Computed values

Al on Hf's site in free-standing monolayer 1T-HfS2 by dielectric-dependent range-separated hybrid r²SCAN (remark: such values missed their lab check) -> transition level above valence band (+1/-1) 0.79 eV, transition level below conduction band (+1/-1) 2.27 eV, transition level relative to the vacuum level (+1/-1) -6.71 eV
wurtzite Al0.67Sc0.33N doped with Si (6.25% of cation sites), charge-compensated by cation vacancies (2.08% of cation sites), stress-free, one quasi-random Al28Sc16Si3N48 cell by r²SCAN+rVV10 (remark: not checked against measurements) -> lattice constant a 3.247 Å, lattice constant c 5.016 Å
nickel monosilicide (space group No. 62), (011) surface plane, outer planes as cut: Ni2/Ni2/Si2/Si2 at depths of 0.0/0.4/1.1/2.1 Å, axes: 5.2 × 3.4 × 5.6 Å by rev-vdW-DF2 (remark: not checked against measurements) -> surface energy (at mid-range chemical potentials) 2.84 J/m2, surface energy (Si-poor limit) 2.67 J/m2, surface energy (Si-rich limit) 3.02 J/m2
fcc Cu symmetric tilt Σ5 (310)/[001] GB with Co solute, one solute atom per 0.81 nm² by RPBE (remark: the same calculation in r2SCAN missed its lab check) -> segregation energy from a substitutional site in bulk Cu (negative if bound) (most stable site) 0.07 eV
AlN(10-10), with one OH on each top Al and one H on each top N, after adsorbing 8.6 HCl per nm², 0.93 nm² cell by r²SCAN+rVV10 (remark: a rebuilt layer, which a real surface needn't reach; the starting surface has a lower form) -> shift of the vacuum level from the unmodified surface (against the potential deep in the slab) 1.54 eV
aqueous cleavage of the Si-O bond of Si(C(CH3)3)(OH)2-OSiH3 (a cluster model of a low-k film or a silane's monolayer) by OH⁻, 3 further explicit waters, etchant at 1 mol/L, associative path by ωB97M-V/C-PCM//B3LYP-D4 (remark: this method missed its lab check) -> Gibbs energy barrier at 25 °C (largest rise from the reactants or any minimum reached first) 70.9 kJ/mol, log10 of the Eyring rate per bond in s⁻¹ (25 °C, 1 mol/L of etchant) 0.4
amorphous Ta2O5 with 4.7×10¹⁴ OH/cm², tetrakis(dimethylamido)hafnium adsorbed on a full inhibitor layer of ethanol (bound by EtOH + OH* → C2H5O* + H2O; 4.7 per nm²), less one molecule per cell,, 1.27 nm² cell by transition-state theory on ωB97M-V//r²SCAN+rVV10 (remark: not checked against measurements; one patch of a glass that a learned potential made; the slab has a lower form; with estimated vibrations) -> Arrhenius activation energy of molecular desorption (250 °C) 1.96 eV, log10 of the rate constant of molecular desorption in s⁻¹ (150 °C) 0.4, log10 of the rate constant of molecular desorption in s⁻¹ (250 °C) 4.8, log10 of the rate constant of molecular desorption in s⁻¹ (350 °C) 7.9
RuAl (space group Pm-3m), free-standing 1.05 nm thick (110) film, 5 atomic layers, with 7.9 O atoms/nm² adsorbed in an ordered layer on the top face by RPBE on rescaled r²SCAN geometries (remark: this method missed its lab check on elements' work functions) -> work function (mean of the top and bottom faces) 5.08 eV
gas-phase dissociative electron attachment e⁻ + AlMeCl2 → AlMeCl⁻ + Cl by B2GP-PLYP-D3(BJ)//ωB97X-D3(BJ) (remark: not checked against measurements) -> thermochemical threshold energy at 0 K 3.61 eV
amorphous InGaZnO4, O atom (neighbours Zn at 1.89 Å (which has 4 O), In at 2.22 Å (6 O), In at 2.23 Å (6 O), In at 2.27 Å (6 O)), defect-free, quenched sample 8, 1 eV broadening, energy scale calibrated to ZnO's measured peak by r²SCAN with a full core hole (remark: such values missed their lab check; a learned potential made the glass) -> onset of the O K-edge absorption (where the cross-section reaches 0.25 Mb) 532.01 eV, centroid of the O K-edge absorption (over 528 to 548 eV) 538.07 eV, peak energy of the O K-edge absorption (1st of 4 peaks) 534.0 eV, peak energy of the O K-edge absorption (2nd of 4 peaks) 538.1 eV, peak energy of the O K-edge absorption (3rd of 4 peaks) 540.9 eV, peak energy of the O K-edge absorption (4th of 4 peaks) 545.7 eV
bare Mo(110), bis(ethylbenzene)molybdenum adsorbed on a full inhibitor layer of butanal (bound by butanal → C4H7O* + ½ H2; 5.9 per nm²), 1.54 nm² cell by transition-state theory on optB88-vdW//r²SCAN+rVV10 (remark: not checked against measurements; with estimated vibrations) -> log10 of the rate constant of molecular desorption in s⁻¹ (150 °C) 9.4, log10 of the rate constant of molecular desorption in s⁻¹ (250 °C) 11.2, log10 of the rate constant of molecular desorption in s⁻¹ (350 °C) 12.3
C2H2 on the 2×1 reconstructed Si(100) surface terminated by one H per dimer atom, coverage 0.85 per nm², reacted: 2 of its C on 1 Si, inserted into a surface bond, and in the surface 1 Si-Si bond opened by RPBE-D3//r²SCAN+rVV10 (remark: not checked against measurements; other products may be lower) -> reactive adsorption energy from the gas (negative if exothermic) -1.92 eV
free-standing 2H-MoSe2 monolayer with Au at the Se site by r²SCAN+rVV10 (remark: not checked against measurements) -> formation energy when neutral (from fcc Au and solid Se) 3.23 eV
amorphous In-Ga-Zn oxide (In:Ga:Zn = 2:1:2), Zn atom (bonded to 5 O; 3.76 Å from the defect) at an O vacancy holding one H (charge -1; as H on metal; the missing O was bonded to 1 In, 1 Ga and 1 Zn; nearest metals Ga at 1.9 Å, Zn at 1.9 Å, In at 2.2 Å, In at 3.5 Å and Ga at 3.5 Å) by r2SCAN (remark: not checked against measurements; a learned potential made the glass; it may ionize in a larger cell; metals trap two of the electrons, and in HSE06 such forms are almost never as stable as charge +1; without the cell's charged background, about 0.2 eV higher per unit of positive charge; with the core hole its sign may differ) -> initial-state Zn 1s binding-energy shift (relative to its element's mean in the defect-free film) -0.53 eV, initial-state Zn 1s binding-energy shift (relative to the same atom without the defect) 0.08 eV
titanium disilicide (space group No. 70), palladium on the silicon site, with a the shortest axis and c the longest by LAK + defect scattering theory (remark: not checked against measurements) -> residual resistivity in the dilute limit (averaged over directions) 30.8 μΩ cm per at.%
F-43m GaAs containing 3.4×10²⁰ cm⁻³ of C_As defects (1.56% of As sites), periodic array of neutral dopants, at the undoped r2SCAN lattice, no spin-orbit coupling by r2SCAN (remark: not checked against measurements) -> Fermi level below the valence band edge (undoped host with as many holes in rigid bands) 0.143 eV, density of states at the Fermi level (undoped host with as many holes in rigid bands) 3.7e+21 per eV per cm³
quartz (silicon dioxide) (space group No. 154), carbon on the oxygen site, in its lowest form at each charge by r2SCAN (remark: not checked against measurements) -> transition level above valence band (0/-1) 4.22 eV, pressure coefficient of the transition level's height above the valence band (0/-1) -8 meV/GPa, pressure coefficient of the transition level's depth below the conduction band (0/-1) 101 meV/GPa
monoclinic (P21/c) Hf0.5Zr0.5O2 with C on 3.12% of the cation sites, stress-free, one quasi-random Zr16Hf15CO64 cell by HSE06 on r²SCAN+rVV10 geometries (remark: not checked against measurements) -> highest filled level relative to the polar Pca21 phase's (aligned at the anions) 0.04 eV, lowest empty level relative to the polar Pca21 phase's (aligned at the anions) 0.06 eV
gas-phase reaction HF + cyclo[NHSiH2NHSiH2] → NH2SiH2NHSiH2F, second reactant: a molecular model of a silazane ring of two Si; surface modeled: silicon nitride by PW6B95-D3(BJ)//ωB97X-D3(BJ) (remark: not checked against measurements; a structure keeps a stray imaginary mode) -> activation enthalpy at 298 K (from separated reactants, singlet path) 33.9 kJ/mol
aqueous cleavage of the Ta-O bond of TaO(OH)2-OTaO(OH)2 (a cluster model of Ta2O5) by oxalic acid, 3 further explicit waters, etchant at 1 mol/L by ωB97M-V/C-PCM//B3LYP-D4 (remark: this method missed its lab check; includes the metal's uptake of water; the metal may hold too few waters; forms with a further bridge, which can be much lower, were left out) -> Gibbs energy of the reactant complex relative to the separated reactants (25 °C) -84.3 kJ/mol, Gibbs energy of the product complex relative to the separated reactants (25 °C) -117.2 kJ/mol
gaseous RuO2I2⁻, doublet, anion of: diiododioxoruthenium by ωB97X-D3(BJ) -> Ru-O distance (center to ligand) 1.695 Å, Ru-I distance (center to ligand) 2.572 Å, I-Ru-I angle 94 degrees, smallest I-Ru-O angle 109 degrees, largest I-Ru-O angle 110 degrees, O-Ru-O angle 121 degrees
zinc blende Si0.5Ge0.5, boron in an interstitial position, an ordered alloy, net spin 0 μB at charge +1 and 1 μB at charge 0, in a metastable form at charge 0 by HISS (remark: one charge is never the lowest (negative U); from an extrapolated curve; such values missed their lab check) -> relaxation energy (charge 0, from the geometry of charge +1) 0.80 eV
TS of the oxidative addition RhCl(CO)(g) + NH3(g) → RhH(NH2)Cl(CO)(g), triplet path by ωB97X-D3(BJ) -> magnitude of the imaginary frequency 1152 cm-1, total Hirshfeld charge on the first reactant's atoms -0.02 e, net spin population on the first reactant's atoms 1.53
the gas-phase dissociative ionization e⁻ + CoF(CO)2 → CoF(CO)⁺ + CO + 2 e⁻ by r²SCAN-D4//ωB97X-D3(BJ) (remark: not checked against measurements) -> thermochemical threshold energy at 0 K 10.51 eV